HSE06-D3(BJ)//r²SCAN+rVV10 gives a neutral N atom on Si's site in H-terminated Si(001)-(2×1) under +3.0% biaxial strain (2.51 nm² cell) (remark: r2SCAN+rVV10 missed its lab check; includes a rearrangement of the surface; its electronic state is in doubt; the dopant has lost some of that site's bonds) an E_seg(9→3), inter-row site, negative = favourable of 0.29 eV. RPBE//r²SCAN+rVV10 predicts that a neutral Pb atom on Si's site in clean Si(001)-2×1, with its top two layers of Ge (2.36 nm² cell) (remark: r2SCAN+rVV10 missed its lab check) has an E_seg(9→3), inter-row site, negative = favourable of -0.45 eV, a segregation energy from the ninth to the fourth atomic layer (between the dimer rows), negative if favourable of -0.22 eV, an energy change on moving the atom from the ninth to the fourth layer, beneath a dimer row of -0.09 eV and a segregation energy from layer 9 to layer 6, negative if favorable of -0.05 eV.